| formula | space group | case | theory | remark | result |
|---|---|---|---|---|---|
| Ni15Co4Ge | P4/mmm, tetragonal | double counting: fixed, kelvin: 600 | r²SCAN+DMFT at 600 K with a fixed double counting, paramagnetic | - | gap in the paramagnetic DMFT spectral function 0.0 eV; largest screened local moment along one axis from paramagnetic DMFT 1.09 Bohr magnetons; largest single-axis instantaneous local moment from dynamical mean-field theory 1.67 Bohr magnetons |
| MgTa2N4 | Cmcm | (131) surface | DFT-r2SCAN | - | specific surface energy 1.67 J m⁻² |
| Al3Pd4Mn | R-3m, rhombohedral | neutral Al vacancy (VAl), μ_Al at the Al-rich limit | DFT-r2SCAN | - | defect formation enthalpy ΔHf 1.97 eV |
| GaIn2Cu3Se6 | C2, monoclinic | - | HSEsol | - | theoretical bandgap energy 0.99 eV |
| Pt3B | P6/mmm | (0001) surface | DFT-r2SCAN | perhaps lowered by a distortion | specific surface energy 1.36 J m⁻² |
| MgSnP2 | I-42d | put: Na, on: Mg, density: 19, kelvin: 700, level: hse06-edges, depth: 0.99 | py-sc-fermi, on r²SCAN's energies with HSE06's band edges | with a chosen level of 0.99 eV | log10 valence-band hole density (cm⁻³, T = 700 K) 11.8; Fermi level relative to the VBM at 700 K 1.11 eV |
| AgBi5Nb4O18 | Cm | - | r²SCAN+rVV10 | - | compression modulus 78 GPa |
| SnGa2CdAs4 | I-4, tetragonal | - | r²SCAN+rVV10 | - | magnetic moment per atom 0.00 μB/atom |